Relaxed structures from a DFT study of Sb on Al's site at the Al core of the 30° Shockley partial in AlSb (F-43m)

They can include metastable forms and reference structures, such as a clean host or a free molecule. Learned potentials proposed many of the starting structures, and made any amorphous part.

The defect in the dipole's cell (Al287Sb289), relaxed in r2SCAN:
576
Lattice="23.3494 -21.4254 1.0394 22.1577 21.4254 -0.9375 0 0 17.4789" pbc="T T T"
Sb 13.611 10.261 -0.397
Al 16.153 11.144 -0.264
Al 31.292 11.133 -0.321
Sb 18.726 6.688 -0.207
Sb 26.302 6.669 -0.163
Al 21.255 7.568 -0.168
Al 28.816 7.555 -0.218
Sb 21.227 10.241 -0.192
Sb 28.786 10.226 -0.233
Al 23.751 11.127 -0.183
Sb 16.18 13.825 -0.244
Sb 23.754 13.802 -0.155
Al 18.722 14.703 -0.168
Al 26.272 14.691 -0.183
Sb 23.862 3.105 -0.075
Al 18.796 4.016 -0.131
Al 26.374 3.997 -0.095
Sb 18.793 17.376 -0.085
Sb 26.303 17.366 -0.108
Al 21.331 18.286 -0.055
Sb 14.117 -0.49 0.136
Sb 21.479 -0.456 0.07
Al 23.989 0.433 0.059
Al 16.569 0.458 0.053
Al 14.14 -3.173 0.298
Al 29.265 -3.125 0.264
Sb 31.923 -7.543 0.428
Sb 34.518 -3.855 0.436
Al 11.685 -6.875 0.498
Al 34.453 -6.569 0.531
Sb 11.712 -4.244 0.504
Sb 9.135 -7.637 0.642
Al 6.647 -3.148 0.766
Al 37.132 -2.984 0.83
Sb 6.708 -0.455 0.925
Sb 37.396 -0.359 1.026
Al 4.262 0.489 1.03
Sb 44.932 -0.46 1.148
Al 42.431 0.44 1.202
Sb 4.617 3.146 1.307
Al 7.183 4.016 1.387
Sb 7.242 6.696 1.492
Al 37.614 3.977 1.58
Sb 37.609 6.664 1.641
Al 9.792 7.556 1.701
Sb 12.442 3.075 1.825
Al 32.583 7.605 1.825
Sb 32.567 10.267 1.838
Al 12.343 11.188 1.762
Sb 35.034 3.297 1.912
Sb 14.91 6.689 1.87
Sb 17.428 10.253 1.932
Sb 10.442 -0.673 1.994
Al 14.967 4.01 1.956
Al 30.137 4.007 2.046
Sb 22.521 6.672 2.025
Sb 30.086 6.679 1.961
Al 17.446 7.576 1.963
Al 25.041 7.558 2.02
Sb 25.01 10.23 1.998
Al 19.963 11.134 1.991
Al 27.527 11.115 1.958
Sb 19.979 13.809 2.019
Sb 27.521 13.785 1.983
Al 22.507 14.701 2.04
Sb 20.07 3.114 2.077
Sb 27.637 3.104 2.097
Al 22.591 4 2.096
Sb 22.566 17.376 2.122
Al 25.089 18.283 2.104
Sb 25.288 -0.463 2.239
Sb 32.459 -0.484 2.247
Al 27.798 0.432 2.217
Al 22.931 -17.393 2.341
Sb 17.725 -0.453 2.296
Al 12.823 0.448 2.252
Al 20.23 0.446 2.253
Sb 20.416 -18.302 2.371
Sb 22.998 -14.717 2.43
Al 25.523 -13.824 2.444
Sb 22.92 -4.022 2.382
Al 17.873 -3.127 2.406
Al 25.441 -3.134 2.393
Al 17.96 -13.84 2.49
Sb 17.967 -11.163 2.526
Sb 25.546 -11.147 2.48
Al 20.484 -10.264 2.478
Al 28.078 -10.261 2.53
Sb 20.462 -7.588 2.464
Sb 28.066 -7.583 2.506
Al 15.418 -6.715 2.547
Al 22.982 -6.696 2.451
Sb 15.375 -4.039 2.497
Sb 30.551 -4.014 2.496
Al 33.089 -3.097 2.546
Al 30.599 -6.693 2.587
Al 10.402 -3.288 2.615
Sb 33.167 -11.171 2.692
Al 12.935 -10.303 2.672
Sb 12.921 -7.639 2.707
Sb 35.713 -7.538 2.743
Al 7.874 -6.759 2.84
Sb 7.889 -4.095 2.898
Sb 34.944 0.618 2.852
Al 38.26 -6.672 2.967
Sb 38.312 -3.992 3.036
Al 8.172 0.459 2.994
Al 40.877 -3.132 3.139
Sb 3.102 -0.461 3.225
Al 38.603 0.38 3.32
Al 0.612 0.458 3.28
Sb 41.124 -0.464 3.351
Sb 8.508 3.086 3.555
Sb 38.814 3.07 3.745
Al 36.369 7.58 3.847
Al 11.082 3.916 3.942
Sb 11.077 6.621 3.916
Sb 33.818 6.823 4.028
Al 13.61 7.563 4.03
Sb 13.611 10.259 3.971
Al 31.307 11.133 4.041
Al 33.816 4.186 4.11
Al 28.823 7.569 4.149
Sb 28.794 10.239 4.133
Al 16.151 11.15 4.103
Sb 16.171 13.834 4.121
Sb 16.254 3.114 4.181
Sb 31.379 3.123 4.241
Al 18.788 4.004 4.242
Sb 18.722 6.678 4.162
Sb 26.311 6.671 4.204
Al 21.252 7.562 4.202
Sb 21.23 10.237 4.176
Al 23.755 11.127 4.186
Sb 23.769 13.804 4.212
Al 18.714 14.708 4.202
Al 26.29 14.697 4.184
Sb 23.864 3.106 4.291
Al 26.373 3.998 4.276
Sb 18.774 17.384 4.284
Sb 26.349 17.376 4.257
Al 21.312 18.283 4.316
Sb 21.525 -0.458 4.426
Al 24.026 0.436 4.415
Al 16.406 0.45 4.448
Sb 24.178 -18.289 4.52
Al 26.711 -17.383 4.54
Sb 28.932 -0.467 4.485
Al 31.405 0.447 4.483
Al 19.152 -17.409 4.572
Sb 26.785 -14.708 4.634
Al 21.73 -13.829 4.621
Sb 24.25 -7.585 4.645
Sb 19.144 -4.025 4.587
Sb 26.716 -4.029 4.603
Al 21.653 -3.129 4.558
Sb 13.88 -0.473 4.56
Sb 19.212 -14.729 4.661
Al 29.323 -13.822 4.706
Sb 21.746 -11.151 4.66
Sb 29.358 -11.139 4.73
Al 16.716 -10.268 4.722
Al 24.27 -10.261 4.66
Sb 16.693 -7.597 4.715
Al 19.203 -6.699 4.651
Al 26.778 -6.703 4.677
Al 14.1 -3.144 4.671
Al 29.239 -3.128 4.652
Sb 14.213 -11.185 4.819
Sb 31.909 -7.554 4.799
Sb 34.461 -3.895 4.805
Al 31.899 -10.249 4.852
Al 11.627 -6.705 4.873
Al 34.443 -6.606 4.895
Sb 11.594 -4.007 4.886
Sb 9.131 -7.624 5.008
Al 6.716 -3.157 5.129
Al 37.044 -3.065 5.22
Sb 6.992 -0.474 5.233
Al 4.464 0.455 5.361
Sb 44.824 -0.46 5.528
Al 34.941 0.801 5.545
Sb 37.339 -0.411 5.593
Al 42.32 0.448 5.581
Sb 4.65 3.128 5.666
Al 7.204 4.007 5.736
Sb 7.253 6.689 5.849
Al 37.63 4.084 5.949
Sb 37.63 6.743 6.021
Al 9.798 7.554 6.064
Al 12.344 11.184 6.131
Sb 12.404 3.049 6.217
Sb 35.109 3.335 6.243
Sb 14.899 6.67 6.243
Al 32.565 7.639 6.237
Sb 32.56 10.293 6.226
Al 14.947 3.985 6.333
Sb 30.073 6.697 6.338
Al 17.438 7.564 6.33
Sb 17.426 10.244 6.294
Al 27.528 11.11 6.329
Sb 20.077 3.114 6.444
Al 30.109 4.026 6.403
Sb 22.525 6.671 6.393
Al 25.044 7.555 6.387
Sb 25.011 10.227 6.367
Al 19.962 11.128 6.355
Sb 19.984 13.805 6.378
Sb 27.519 13.779 6.358
Al 22.512 14.699 6.402
Sb 27.614 3.109 6.479
Al 22.596 3.999 6.466
Sb 22.576 17.375 6.475
Al 25.099 18.287 6.455
Sb 17.756 -0.458 6.598
Sb 25.221 -0.468 6.647
Sb 32.828 -0.421 6.605
Al 20.254 0.445 6.587
Al 27.704 0.438 6.65
Sb 20.392 -18.3 6.746
Al 22.914 -17.391 6.712
Sb 22.986 -14.715 6.8
Al 25.513 -13.817 6.815
Sb 25.543 -11.141 6.849
Sb 20.462 -7.579 6.841
Al 22.981 -6.695 6.826
Sb 15.378 -4.044 6.838
Sb 22.913 -4.022 6.76
Al 17.876 -3.13 6.76
Al 25.431 -3.136 6.77
Al 12.673 0.429 6.802
Al 17.981 -13.805 6.861
Sb 17.976 -11.136 6.902
Al 20.492 -10.252 6.852
Al 28.077 -10.256 6.903
Sb 28.071 -7.577 6.877
Al 15.425 -6.718 6.901
Sb 30.565 -3.999 6.867
Al 33.098 -3.074 6.934
Al 12.936 -10.305 7.005
Sb 12.925 -7.643 7
Al 30.605 -6.681 6.96
Sb 33.169 -11.175 7.06
Sb 35.709 -7.543 7.115
Al 7.871 -6.771 7.218
Al 10.38 -3.284 7.188
Al 38.256 -6.675 7.338
Sb 7.871 -4.111 7.303
Sb 38.298 -3.99 7.424
Al 40.867 -3.128 7.514
Sb 3.138 -0.453 7.507
Al 8.025 0.487 7.543
Al 0.637 0.458 7.579
Sb 10.385 -0.668 7.802
Sb 41.039 -0.45 7.757
Al 38.524 0.477 7.862
Sb 8.474 3.117 7.944
Sb 38.796 3.143 8.126
Al 36.36 7.615 8.229
Al 11.063 3.932 8.323
Sb 11.069 6.631 8.289
Sb 13.612 10.258 8.34
Al 33.837 4.107 8.447
Sb 33.837 6.766 8.395
Al 13.607 7.564 8.4
Al 31.29 11.142 8.423
Sb 16.274 3.116 8.549
Sb 18.728 6.685 8.529
Al 28.813 7.564 8.531
Sb 21.23 10.238 8.543
Sb 28.785 10.233 8.51
Al 16.155 11.141 8.466
Sb 16.184 13.823 8.48
Sb 31.371 3.144 8.584
Al 18.797 4.014 8.607
Sb 26.3 6.673 8.581
Al 21.257 7.565 8.569
Al 23.755 11.124 8.554
Sb 23.76 13.798 8.58
Al 18.726 14.703 8.562
Al 26.278 14.688 8.553
Sb 18.798 17.379 8.637
Sb 26.31 17.363 8.625
Al 31.525 0.479 8.739
Sb 23.855 3.106 8.671
Al 26.365 4.002 8.659
Al 21.338 18.285 8.674
Sb 21.467 -0.455 8.817
Sb 29.037 -0.455 8.806
Al 23.971 0.435 8.816
Al 16.573 0.459 8.792
Sb 24.186 -18.291 8.874
Al 26.72 -17.386 8.892
Al 21.638 -3.126 8.932
Sb 14.122 -0.49 8.875
Al 19.156 -17.396 8.953
Sb 19.213 -14.718 9.034
Sb 26.788 -14.71 8.992
Al 21.732 -13.823 8.996
Sb 21.752 -11.146 9.031
Al 24.275 -10.256 9.033
Sb 24.258 -7.581 9.015
Al 19.191 -6.692 9.025
Al 26.785 -6.695 9.047
Sb 19.126 -4.017 8.961
Sb 26.726 -4.02 8.972
Al 14.143 -3.172 9.037
Al 29.253 -3.122 9.02
Al 29.329 -13.833 9.068
Sb 29.36 -11.148 9.097
Al 16.707 -10.258 9.096
Sb 16.677 -7.585 9.09
Sb 14.19 -11.141 9.196
Al 31.898 -10.254 9.221
Sb 31.908 -7.559 9.169
Al 11.687 -6.876 9.236
Sb 11.715 -4.245 9.243
Sb 34.462 -3.911 9.18
Al 34.442 -6.615 9.271
Sb 9.136 -7.63 9.384
Al 6.654 -3.152 9.501
Al 37.033 -3.056 9.618
Sb 6.723 -0.459 9.652
Al 4.282 0.49 9.749
Sb 44.909 -0.459 9.862
Al 42.403 0.447 9.906
Sb 37.181 -0.39 10.028
Sb 4.625 3.146 10.04
Al 7.189 4.016 10.123
Sb 7.244 6.696 10.23
Al 37.585 4.079 10.349
Sb 37.621 6.739 10.391
Al 9.793 7.554 10.441
Al 12.346 11.179 10.503
Sb 12.443 3.075 10.565
Sb 35.078 3.259 10.6
Sb 14.91 6.688 10.61
Al 32.573 7.636 10.586
Sb 32.563 10.292 10.59
Sb 10.445 -0.674 10.731
Al 14.968 4.01 10.695
Sb 30.084 6.686 10.707
Al 17.447 7.572 10.698
Sb 17.431 10.248 10.664
Sb 25.009 10.234 10.74
Al 19.965 11.13 10.724
Al 27.526 11.12 10.701
Sb 19.985 13.805 10.747
Sb 27.521 13.79 10.725
Sb 20.066 3.116 10.819
Sb 27.641 3.111 10.844
Al 22.586 4.003 10.84
Al 30.145 4.012 10.791
Sb 22.519 6.675 10.767
Al 25.039 7.562 10.764
Al 22.513 14.698 10.772
Sb 22.576 17.373 10.849
Al 25.098 18.282 10.835
Sb 32.734 -0.449 10.927
Sb 17.721 -0.451 11.04
Sb 25.278 -0.46 10.993
Al 12.825 0.448 10.991
Al 20.224 0.448 11.001
Al 27.782 0.439 10.98
Sb 20.414 -18.3 11.107
Al 22.932 -17.39 11.074
Sb 22.92 -4.017 11.124
Al 17.873 -3.124 11.147
Al 25.441 -3.13 11.138
Sb 22.996 -14.714 11.168
Al 17.975 -13.808 11.235
Al 25.523 -13.823 11.183
Sb 25.546 -11.145 11.219
Al 20.492 -10.251 11.219
Sb 20.466 -7.578 11.205
Sb 28.069 -7.581 11.246
Al 22.985 -6.69 11.192
Sb 15.375 -4.035 11.238
Sb 30.56 -4.01 11.238
Sb 17.976 -11.137 11.267
Al 28.078 -10.259 11.271
Al 15.419 -6.71 11.288
Al 30.603 -6.688 11.331
Al 33.088 -3.079 11.3
Sb 33.168 -11.174 11.432
Al 12.936 -10.294 11.417
Sb 12.921 -7.631 11.449
Al 10.404 -3.288 11.355
Al 35.069 0.707 11.376
Sb 35.719 -7.55 11.485
Al 7.875 -6.757 11.584
Sb 7.889 -4.093 11.64
Al 38.273 -6.699 11.698
Al 8.173 0.457 11.732
Sb 38.338 -4.022 11.767
Al 40.903 -3.142 11.872
Sb 3.133 -0.464 11.936
Al 0.653 0.462 11.97
Sb 41.178 -0.472 12.075
Al 38.676 0.4 12.148
Sb 8.508 3.085 12.294
Sb 38.82 3.096 12.469
Al 36.37 7.601 12.603
Al 11.081 3.916 12.682
Sb 11.077 6.62 12.656
Sb 13.612 10.258 12.715
Al 33.876 4.173 12.798
Sb 33.831 6.812 12.762
Al 13.609 7.562 12.771
Al 16.156 11.136 12.838
Al 31.306 11.139 12.796
Sb 16.252 3.116 12.923
Sb 18.719 6.681 12.903
Sb 26.31 6.676 12.947
Al 21.249 7.566 12.943
Al 28.822 7.574 12.891
Sb 21.227 10.241 12.916
Sb 28.792 10.244 12.877
Al 23.752 11.131 12.927
Sb 16.184 13.815 12.854
Al 18.725 14.695 12.933
Al 26.287 14.7 12.926
Sb 23.863 3.11 13.034
Sb 31.427 3.11 12.955
Al 18.785 4.007 12.984
Al 26.373 4.003 13.016
Sb 23.766 13.808 12.953
Sb 18.799 17.367 13.011
Sb 26.344 17.38 12.998
Al 21.331 18.281 13.043
Al 31.529 0.416 13.139
Sb 24.189 -18.286 13.247
Sb 21.522 -0.455 13.172
Sb 29.024 -0.458 13.193
Al 24.021 0.44 13.164
Al 16.401 0.451 13.191
Al 19.162 -17.399 13.31
Al 26.719 -17.38 13.272
Sb 19.144 -4.022 13.328
Sb 26.728 -4.021 13.342
Al 21.653 -3.126 13.3
Sb 13.876 -0.472 13.303
Sb 19.219 -14.72 13.399
Sb 26.79 -14.704 13.37
Al 21.737 -13.823 13.362
Al 29.327 -13.818 13.444
Sb 21.751 -11.145 13.4
Al 24.275 -10.255 13.401
Sb 24.257 -7.579 13.385
Al 19.205 -6.695 13.393
Al 26.786 -6.696 13.417
Al 14.098 -3.143 13.413
Al 29.255 -3.122 13.392
Sb 29.363 -11.135 13.468
Al 16.72 -10.26 13.466
Sb 16.695 -7.591 13.457
Sb 31.921 -7.549 13.537
Sb 34.494 -3.895 13.537
Sb 14.215 -11.169 13.567
Al 31.903 -10.244 13.591
Al 11.627 -6.703 13.617
Al 34.457 -6.601 13.636
Sb 11.592 -4.005 13.629
Sb 9.129 -7.619 13.757
Al 6.712 -3.155 13.87
Al 37.099 -3.099 13.958
Sb 6.989 -0.472 13.973
Al 35.173 0.697 13.998
Al 4.46 0.457 14.097
Sb 44.929 -0.468 14.223
Al 42.461 0.458 14.253
Sb 37.516 -0.481 14.367
Sb 4.648 3.131 14.404
Al 7.203 4.007 14.475
Sb 7.254 6.69 14.588
Al 37.64 4.062 14.694
Sb 37.637 6.726 14.76
Al 9.799 7.557 14.804
Sb 35.146 3.211 14.909
Al 12.345 11.192 14.873
Sb 12.401 3.05 14.958
Sb 14.897 6.671 14.985
Al 32.583 7.609 14.977
Sb 17.424 10.245 15.04
Sb 32.566 10.271 14.97
Al 14.944 3.986 15.075
Al 30.133 4.015 15.104
Sb 22.522 6.675 15.134
Sb 30.081 6.687 15.069
Al 17.436 7.566 15.073
Al 25.041 7.559 15.128
Sb 25.007 10.231 15.109
Al 19.96 11.13 15.098
Al 27.525 11.113 15.071
Sb 19.981 13.805 15.123
Sb 27.514 13.782 15.101
Al 22.508 14.702 15.144
Sb 20.075 3.116 15.185
Sb 27.633 3.107 15.205
Al 22.594 4.002 15.206
Sb 22.571 17.379 15.221
Al 25.095 18.29 15.198
Sb 17.753 -0.458 15.339
Sb 33 -0.388 15.266
Al 20.249 0.447 15.329
Al 22.933 -17.384 15.442
Sb 25.26 -0.464 15.373
Al 27.759 0.435 15.352
Sb 20.42 -18.293 15.47
Sb 22.998 -14.709 15.538
Sb 22.918 -4.019 15.499
Al 17.875 -3.13 15.501
Al 25.438 -3.133 15.506
Al 12.666 0.43 15.544
Al 17.985 -13.81 15.603
Al 25.523 -13.81 15.554
Sb 17.979 -11.139 15.642
Sb 25.551 -11.134 15.589
Al 20.494 -10.251 15.592
Al 28.085 -10.246 15.643
Sb 20.465 -7.578 15.581
Sb 28.084 -7.566 15.615
Al 15.424 -6.719 15.643
Al 22.984 -6.692 15.564
Sb 15.377 -4.045 15.579
Sb 30.6 -3.982 15.599
Sb 12.924 -7.643 15.744
Al 30.621 -6.666 15.697
Al 33.14 -3.042 15.663
Sb 33.171 -11.171 15.799
Al 12.935 -10.306 15.753
Sb 35.715 -7.535 15.861
Al 10.376 -3.282 15.93
Al 7.866 -6.766 15.963
Sb 7.866 -4.106 16.047
Al 38.275 -6.699 16.073
Sb 38.342 -4.03 16.153
Al 40.904 -3.145 16.242
Sb 3.144 -0.451 16.254
Al 0.646 0.461 16.327
Al 8.011 0.488 16.289
Sb 41.316 -0.496 16.424
Sb 10.375 -0.665 16.546
Al 38.856 0.393 16.516
Sb 8.469 3.117 16.686
Sb 38.852 3.083 16.827
Sb 11.067 6.632 17.029
Al 36.369 7.589 16.965
Al 11.058 3.932 17.064
Al 33.857 4.008 17.109
Sb 33.861 6.69 17.126
Al 13.604 7.566 17.141
Sb 16.274 3.116 17.289
Sb 31.366 3.145 17.308
Al 31.588 0.495 17.363
Sb 29.089 -0.455 17.517
Sb 24.187 -18.287 17.616
Al 26.721 -17.385 17.633
Al 19.175 -17.394 17.682
Sb 26.792 -14.708 17.732
Al 21.741 -13.82 17.734
Sb 19.127 -4.02 17.699
Sb 26.735 -4.016 17.707
Al 21.639 -3.127 17.669
Sb 19.227 -14.718 17.771
Al 29.332 -13.828 17.808
Sb 21.757 -11.144 17.77
Sb 29.366 -11.141 17.836
Al 16.705 -10.269 17.836
Al 24.279 -10.253 17.772
Sb 16.677 -7.594 17.83
Sb 24.262 -7.577 17.754
Al 19.19 -6.696 17.763
Al 26.791 -6.691 17.783
Sb 14.19 -11.163 17.937
Al 31.905 -10.241 17.959
